First-principles data

With r2SCAN, we obtain for orthorhombic W$_2$RuB in Cmcm a formation energy of -0.12 eV/atom.
With r2SCAN+rVV10, we obtain for rhombohedral Pb$_3$Rh$_2$Te$_3$ in R-3 a bulk modulus of 76 GPa.
Calculations on tetragonal BeH$_2$F$_2$ in P4$_3$2$_1$2 with PBE yield a magnetic moment of 0.00 μB/atom.
Calculations on Ag5SbS4 in Cmc21 with r2SCAN yield an electronic permittivity by r2SCAN of 8.77.